1. Sr2Cu4SnGe3 (P-4m2), neutral Sr monovacancy (V_Sr), 30-atom supercell, referenced to the pure elements: DFT (r2SCAN) energy of formation 3.80 eV
2. Zr3Co8Zn (Cm), neutral Zr monovacancy (V_Zr) (next to 12 Co and 4 Zr), 36-atom supercell, referenced to the pure elements: DFT (r2SCAN) energy of formation 2.05 eV
3. MgCd3SeTe3 (Amm2), neutral Te vacancy (next to 3 Cd and 1 Mg), 32-atom cell, from the pure elements: BEEF-vdW (remark: doubtful: it includes the strain energy of another functional's geometry) energy of formation 2.25 eV
4. NbTi3O8 (Pmm2), neutral Ti monovacancy (V_Ti) (site 2 of 3), 24-atom supercell, referenced to the pure elements: r²SCAN+SOC (remark: doubtful: a missing or small moment may come from starting with too little spin, or none) energy of formation 11.91 eV
5. BaRhAl6 (P4/mmm), neutral Rh monovacancy (V_Rh), 32-atom supercell, referenced to the pure elements: r²SCAN+rVV10 (remark: doubtful: it includes the strain energy of another functional's geometry) energy of formation 3.41 eV
6. Ta2WVS8 (Imm2), neutral S vacancy (site 2 of 4), 24-atom cell, from the pure elements: r²SCAN+rVV10+SOC (remark: doubtful: it includes the strain energy of another functional's geometry) energy of formation 3.33 eV
7. Pb4Sn2Se5Te (P3m1), neutral Se vacancy (site 5 of 5), 36-atom cell, from the pure elements: hybrid DFT (HSE06) (remark: doubtful: it includes the strain energy of another functional's geometry) energy of formation 2.42 eV
8. YHSe2, neutral Y vacancy in a sheet, 32-atom cell, from the pure elements: hybrid DFT (HSE06) energy of formation 8.36 eV
9. Ta3Mo (Fm-3m), neutral Ta monovacancy (V_Ta) (next to 8 Ta), 32-atom cell, Ta-rich growth conditions: DFT (r2SCAN) energy of formation 2.61 eV
10. ZrPd14In (P4/mmm), neutral Pd monovacancy (V_Pd) (site 5 of 5), 32-atom supercell, referenced to the pure elements: hybrid DFT (HSE06) (remark: doubtful: it includes the strain energy of another functional's geometry) energy of formation 1.45 eV
11. Pd2Sn (P-62m), neutral Sn monovacancy (V_Sn) (9-fold site), 27-atom cell, Sn-rich growth conditions: BEEF-vdW (remark: doubtful: it includes the strain energy of another functional's geometry) energy of formation 1.82 eV
12. Sr2IrPt3Al4 (P-4m2), neutral Sr monovacancy (V_Sr), 30-atom supercell, referenced to the pure elements: hybrid DFT (HSE06) (remark: doubtful: it includes the strain energy of another functional's geometry) energy of formation 3.19 eV
13. Y6CoSn2 (P31m), neutral Y on the Sn site (Y_Sn), 27-atom supercell, referenced to the pure elements: hybrid DFT (HSE06) (remark: doubtful: it includes the strain energy of another functional's geometry) energy of formation 2.08 eV
14. Ti3NbCo8 (Cm), neutral Co vacancy (site 1 of 4), 36-atom cell, from the pure elements: hybrid DFT (HSE06) (remark: doubtful: it includes the strain energy of another functional's geometry) energy of formation 0.36 eV
15. Y2Pt2Pd4B (I4/mmm), neutral H interstitial, 36-atom cell, from the pure elements: hybrid DFT (HSE06) (remark: doubtful: it includes the strain energy of another functional's geometry) energy of formation 0.79 eV
16. ThIr2Ge2 (P4/nmm), neutral Ir vacancy (5-fold site), 40-atom cell, from the pure elements: hybrid DFT (HSE06) (remark: doubtful: it includes the strain energy of another functional's geometry) energy of formation 2.17 eV
17. Y2PtSi3 (Fmmm), neutral Pt monovacancy (V_Pt), 24-atom supercell, referenced to the pure elements: DFT (r2SCAN) energy of formation 3.27 eV
18. NbMn8Ru3 (P3m1), neutral Ru vacancy (next to 12 Mn, 3 Nb and 1 Ru), 36-atom cell, from the pure elements: DFT (LDA) (remark: doubtful: it includes the strain energy of another functional's geometry) energy of formation 3.74 eV
19. Zr2Pt3NiSi4 (P-4m2), neutral Pt monovacancy (V_Pt) (5-fold site), 40-atom supercell, referenced to the pure elements: MACE-MPA-0 (machine-learned potential) energy of formation 2.71 eV
20. SrCa3Zn2 (P4mm), neutral Sr monovacancy (V_Sr), 24-atom supercell, referenced to the pure elements: MACE-MPA-0 (machine-learned potential) energy of formation 1.14 eV
21. BaCu2Sb2Se6 (P-1), neutral Se monovacancy (V_Se) (next to 1 Cu and 2 Sb), 33-atom supercell, referenced to the pure elements: DFT (PBEsol) energy of formation 1.11 eV
22. Ir2Ni (Pnma), neutral Ir vacancy (site 1 of 2), 24-atom cell, Ir-rich: r²SCAN+SOC (remark: doubtful: it includes the strain energy of another functional's geometry) energy of formation 1.54 eV
23. Pd7GaAs2 (I4/mmm), neutral Pd self-interstitial (Pd_i), 30-atom supercell, referenced to the pure elements: DFT (PBEsol) (remark: doubtful: a reported test of magnetic order or of stability may not show what is said of it) energy of formation 0.13 eV
24. La2MnPt3As4 (P-4m2), neutral Pt on the As site (Pt_As) (site 3 of 3), 30-atom supercell, referenced to the pure elements: SevenNet-0 (machine-learned potential) (remark: not the ground state) energy of formation 0.50 eV
25. CsPbI3 (Cmcm), neutral I on the Pb site (I_Pb), 30-atom supercell, referenced to the pure elements: MACE-MPA-0+D3(BJ) (machine-learned potential) (remark: doubtful: the cell, or its vacuum, may be too small for this result) energy of formation 2.48 eV
26. Zr2Ti3C5 (R-3m), neutral O interstitial (O_i), 40-atom supercell, referenced to the pure elements: SOGGA (remark: doubtful: it includes the strain energy of another functional's geometry) energy of formation 0.51 eV
27. La3AlO (Pm-3m), neutral La vacancy, 40-atom cell, from the pure elements: MACE-MPA-0 (machine-learned potential) energy of formation 1.21 eV
28. Y3Mn2Ge7 (P2/m), neutral Ge on the Mn site (Ge_Mn), 24-atom supercell, referenced to the pure elements: DFT (PBEsol) energy of formation 1.80 eV
29. Cs2PtHgBr6 (I4/mmm), neutral Br monovacancy (V_Br) (next to 1 Pt), 30-atom supercell, referenced to the pure elements: hybrid DFT (HSE06) (remark: doubtful: it includes the strain energy of another functional's geometry) energy of formation 2.83 eV
30. Cu3PSe4 (P-43m), neutral Se monovacancy (V_Se), 32-atom supercell, referenced to the pure elements: DFT (LDA) (remark: doubtful: it includes the strain energy of another functional's geometry) energy of formation 1.47 eV
31. EuMg2Sb2 (P-3m1), neutral Kr interstitial, 30-atom cell, from the pure elements: DFT (PBEsol) energy of formation 2.88 eV
32. Y3Si2 (P4/mbm), neutral Si vacancy, 30-atom cell, Y-rich: DFT (r2SCAN) energy of formation 0.65 eV